According to DFT-PBEsol, PS2Sc4Si (Cmme, #67) has a cell volume per atom of 18.0 Å³/atom. At the v2-sregTM level, Ag7Pt3 (C2/m, #12) shows a density of states within about 0.2 eV of the Fermi energy of 0.357 states/eV per atom. According to DD-r2SCANH, In2O12W3 (Pbcn, #60) has a computed smallest direct gap of 8.146 eV. At the PET-OMat-S (machine-learned potential) level, NbIrSi (F-43m) (on the lattice of NbIrGe) shows a longitudinal wave velocity of the polycrystalline aggregate of 5.649 km/s, a transverse acoustic velocity vT in polycrystalline form of 3.003 km/s and a θD from elastic constants of 379.1 K. At the DFT-PBEsol level, In3Ni3Pd2 (P-62m, #189) shows an enthalpy of formation of -0.15 eV/atom. According to LDA+U, Ag2CrS2F (P-3m1) (spins up-up-down-down) has a magnetization M of 0.00 μB/atom. According to DFT-PBEsol, As6Ga7N (R3m, #160) has a cell volume per atom of 21.1 Å³/atom. According to DFT-r2SCAN, AuRbTe2Zn (Cmme, #67) (-1.2% biaxial strain in the (010) plane) has a strain energy per atom of 1.078 meV/atom and an average of the two in-plane principal stresses (tension taken as positive) of -0.392 GPa. At the AM05 level, Cl2FGe (I4/mmm, #139) shows an enthalpy of formation of -1.15 eV/atom. According to r2SCAN-L, Sc5RhPd4 (P4/mmm) (+1% biaxial strain in the (100) plane) has a density of states within about 0.2 eV of the Fermi energy of 0.632 states/eV per atom. At the GW (G₀W₀@r2SCAN) level, ramsdellite O2Ti (+2% biaxial strain in the (100) plane, other dimensions held) shows a computed smallest direct gap of 4.147 eV. When unstrained O2Ti (anatase, I41/amd) is measured, the smallest direct gap is 3.5 eV. According to PET-OMat-S (machine-learned potential), Sc5AgAu4 (P4/mmm) has an elastic stiffness c44 of 43.19 GPa, a VRH Poisson's ratio of 0.380, a longitudinal wave velocity of the polycrystalline aggregate of 3.695 km/s, a transverse acoustic velocity vT in polycrystalline form of 1.625 km/s and a θD from elastic constants of 201.8 K. According to mBEEF, ZrPtSe2Te2 (Cm) has a computed electronic band gap of 0.00 eV. According to BLYP, AgSnY (P63mc, #186) (+3.6% biaxial strain in the (0001) plane, other dimensions held) has a density of states within about 0.2 eV of the Fermi energy of 0.173 states/eV per atom. At the PET-OMAD-S (machine-learned potential) level, Cu2HfScSi2 (P21/m, #11) (+2.4% biaxial strain in the (100) plane) shows a strain energy per atom of 13.48 meV/atom and an average of the two in-plane principal stresses (tension taken as positive) of 5.851 GPa. According to DFT-HSE06, PbS (Amm2, #38) has an optical absorption threshold at 10 per micron of 2.200 eV, a spectral reflectance at 589 nm of 36.74 %, an index of refraction at 589 nm of 4.045, an optical constant k at λ = 589 nm of 0.351, an index of refraction at 193 nm of 1.340 and an optical constant k at λ = 193 nm of 2.128. Experimentally, PbS (Fm-3m) has a refractive index of 3.9 (at 589 nm). At the DFT-r2SCAN level, FeTa (Pm-3m, #221) (spins tetrahedral) shows a density of states within about 0.4 eV of the Fermi energy of 0.846 states/eV per atom and a max. atomic spin moment ms of 1.554 μB. According to revTPSS, BaGaBO4 (Pnma) (remark: doubtful) has a hole effective mass (harmonic mean over directions) of 2.479 m₀. According to DFT-PBEsol, Ag2O4U (Cmmm, #65) has an enthalpy of formation of -1.63 eV/atom. At the PET-OMat-S (machine-learned potential) level, FeIrMoSi (R3m, #160) shows a cell volume per atom of 13.3 Å³/atom. At the TM level, C4Cr2MoTa (Cm, #8) shows a density of states within about 0.4 eV of the Fermi energy of 0.540 states/eV per atom. According to SevenNet-0 (machine-learned potential), Al3La2LuO9 (P3m1, #156) has a min. optical phonon freq. at Γ (imag. as negative) of -258.3 cm^-1. At the PET-OMAD-S (machine-learned potential) level, Cd4Se2SnTe3 (Imm2, #44) shows an enthalpy of formation of -0.34 eV/atom. At the DFT (LDA) level, L10 NiPt (-1.2% biaxial strain in the (100) plane) (remark: doubtful) shows a strain energy per atom of 4.824 meV/atom and an average of the two in-plane principal stresses (tension taken as positive) of -4.895 GPa. At the PET-OMat-S (machine-learned potential) level, AuMg2Pt9 (P4/mmm, #123) (remark: without LO-TO splitting) shows a highest optical phonon frequency at Γ of 279 cm^-1. According to DFT-r2SCAN, Cd2InSbO6 (R3) (+0.75% uniaxial strain along [0001]) has a computed smallest direct gap of 1.355 eV. At the DFT-r2SCAN level, Ag3Au2In2Ni (Amm2, #38) shows a density of states within about 0.2 eV of the Fermi energy of 0.357 states/eV per atom. At the HSE06+D3 level, C2F3N (Cmc21, #36) (at 3 GPa) shows a computed smallest direct gap of 8.713 eV. At the MACE-MPA-0 (machine-learned potential) level, GaInP2 (P3m1, #156) (+3% biaxial strain in the (0001) plane, other dimensions held) shows a strain energy per atom of 20.45 meV/atom and an average of the two in-plane principal stresses (tension taken as positive) of 4.277 GPa. According to r2SCAN+rVV10, C7H8S (P21) (at 4 GPa) has a hole effective mass (harmonic mean over directions) of 8.500 m₀. At the DFT-r2SCAN level, ScTaPd6 (P4/mmm) shows an a of 3.951 Å, a c of 7.930 Å, a crystallographic density Dx of 11.59 g cm⁻³ and a mean nearest-neighbor separation of 2.765 Å. According to GW (G₀W₀@r2SCAN), Cs2NiTeO6 (P-3m1) (at 4 GPa) has a computed electronic band gap of 3.87 eV.